Calculated properties

- Sn5S2SeTe2 (space group R-3m, no. 166): PET-MAD-S 1.6 (machine-learned potential) (remark: without LO-TO splitting) highest optical phonon frequency at Γ 191 cm-1
- BaPbMnO4 (space group I4mm): DFT-HSE06 (remark: doubtful: the result may have an error that comes from the set-up or the analysis) maximum local spin moment 2.674 μB
- Ba8Te3SeH8 (space group C2/m, no. 12): N12 (remark: doubtful) harmonic mean of the directional hole effective masses 0.778 m₀
- zirconium(IV) selenide (space group R3m, no. 160): r²SCAN+D3(BJ) atomic volume 25.5 Å3/atom
- CdHg5Te6 (space group P3m1, no. 156): HSE12s calculated Eg^dir 0.165 eV
- InGa4AlAs6 (space group Pmm2, no. 25), lattice fixed to that of InGa4AlP6: DFT-r2SCAN calculated band gap 1.47 eV
- CoAg3 (space group Pm-3m, no. 221): PET-OMat-S (machine-learned potential) (remark: without LO-TO splitting) highest optical phonon frequency at Γ 177 cm-1
- K5AgO2Te (space group P4/mmm, no. 123): DFT-PBEsol incompressibility 24 GPa